HSE06 hybrid DFT predicts that monoclinic GaInTe$_{2}$ (Cm, #8) has an atomic volume of 32.3 Å3/atom.
BEEF-vdW gives PoTeSe4 (P2/m) an atomic volume of 31.9 Å3/atom.